r2SCAN predicts that tetragonal RuAl₂ in P4/mmm, tetragonal has a volume of 16.7 Å³ per atom. HSE06 gives tetragonal SrAlPdGe₂ in I4̄m2, tetragonal a density of states within about 0.2 eV of the Fermi level of 0.196 states/eV per atom. HSE06 predicts that cubic ZnSnF₆ in Fm3̄m, cubic has a calculated band gap of 5.94 eV. PET-MAD-S 1.6 (machine-learned potential) predicts that trigonal Cd₂Hg₄STe₅ in P3m1, trigonal has a formation energy of -0.33 eV per atom. PET-OMAD-S (machine-learned potential) predicts that rhombohedral Na₂InYI₆ in R3, rhombohedral (lattice fixed to that of Na₂InBiI₆) has a lowest optical phonon at the zone centre (negative if imaginary) of 29.19 cm⁻¹. rigid-ion Morse (force field) predicts that α-quartz GeO₂ in P3₁21, trigonal (-3% isotropic strain within the (0001) plane) has a lowest optical phonon at the zone centre (negative if imaginary) of 135.6 cm⁻¹. r2SCAN gives tetragonal Pt₄Se₃S in I4̄2m, tetragonal a shear modulus (Hill average) of 27.04 GPa, a Young's modulus (Hill average) of 75.63 GPa, a highest zone-centre vibration of the computed cell of 378.3 cm⁻¹ and a Poisson's ratio (Hill average) of 0.398. rev-vdW-DF2 gives rhombohedral Ti₂InN in R3̄m, rhombohedral a formation energy of -1.17 eV per atom.